Computed values

| compound | space group | system | theory | remark | result |
|---|---|---|---|---|---|
| hexagonal titanium tantalum aluminum carbide (TiTaAlC) | P6̄m2 | point defect N_C, 1-in-8 replacement | r2SCAN+SOC | doubtful: it includes the strain energy of another functional's geometry | substitutional energy -1.24 eV |
| monoclinic Sc₃SiSe₂ | C2/c | - | PBEsol | - | heat of formation -1.43 eV/atom |
| Zr2ScPt3Zn3 | Amm2 | - | PBEsol | - | cell volume per atom 16.9 A^3/atom |
| L12 Ir₃Ta | Pm3̄m | - | r²SCAN | - | electronic density of states near the Fermi level (within about 0.4 eV) 0.352 states/eV per atom |
| BaCuGe3 | I4mm | (100) surface, 6.8 Å film | PBEsol | - | vacuum work function 3.76 eV |
| RbVSe2 | Fddd | - | PBEsol+DMFT | - | largest paramagnetic-state d-shell local moment at long times 0.984 μ_B; maximum equal-time d-shell moment 1.963 μ_B |
| tetragonal Nb₃ZnMgIn intermetallic | I4/mmm | - | PBEsol | - | cell volume per atom 17.5 A^3/atom |
| orthorhombic Ba₂Pd₄Sn₃Bi intermetallic | C222 | point defect Sb_Sn (5-fold site), 1-in-9 replacement | PBEsol | - | electronic density of states near the Fermi level (within about 0.4 eV) 0.534 states/eV per atom |